La2MgTiO6 (I4/m) | HSE06 | net magnetic moment μ: 0.0 μB per atom
AlTlSiTe4 (I222) | HSEsol | net magnetic moment μ: 0.0 μB per atom
perovskite caesium calcium hydride (Pm-3m) | PBE | net magnetic moment μ: 0.0 μB per atom
Hf2MnFe3 (P63/mmc) | r²SCAN | net magnetic moment μ: 1.2 μB per atom
PdRaF4 (P42/mmc) | r2SCAN+rVV10 | net magnetic moment μ: 0.0 μB per atom
CaCuSn (P63/mmc) | PBE | net magnetic moment μ: 0.0 μB per atom
LaGeBi (Cmcm) | r²SCAN | net magnetic moment μ: 0.0 μB per atom
tetragonal Pb2CsCl5 (I4/mcm) | r2SCAN+rVV10 | net magnetic moment μ: 0.0 μB per atom
NaMoSi2O6 (P-1) | r²SCAN | net magnetic moment μ: 0.2 μB per atom
YGeI (P-3m1) | r2SCAN+rVV10 | net magnetic moment μ: 0.0 μB per atom
VPO4·H2O (C2/c) | r2SCAN+rVV10 | net magnetic moment μ: 0.2 μB per atom
Gd2S3 (gadolinium(III) sulfide) (I-42d) | r²SCAN | net magnetic moment μ: 0.0 μB per atom
Ti2LuB2O (Cmmm) | PBE | net magnetic moment μ: 0.0 μB per atom
MgMnNiGa (F-43m) | PBE | net magnetic moment μ: 1.0 μB per atom
Li3La3Sb4 (R-3m) | r²SCAN | net magnetic moment μ: 0.0 μB per atom
AgInTe2 (Pmc21) | r2SCAN+rVV10 | net magnetic moment μ: 0.0 μB per atom